DFT results

Calculations on an interstitial N2 molecule in amorphous In-Ga-Zn oxide (In:Ga:Zn = 1:2:1) (at a site beside a void where it rests at charge 0 as an N2 molecule, with N bonded to no metal, and N bonded to In at 2.50 Å, Fermi level at the conduction band minimum, against N2 gas) with HSE06 (relaxed in HSE06) (remark: a learned potential made the glass; not checked against measurements; without dispersion; one site in one model) yield a formation energy in charge state 0 of 0.79 eV.
With r2SCAN+rVV10, we obtain for Ta(NMe2)5 adsorbed on α-cristobalite SiO2(101) with 4.9 single silanols per nm² (coverage 0.61 per nm², reacted: TaC10H31N5 (with H from the surface, on O)) (remark: this method missed its lab check; other products may be lower) an E_ads for reactive adsorption from the gas phase (negative if exothermic) of -1.98 eV.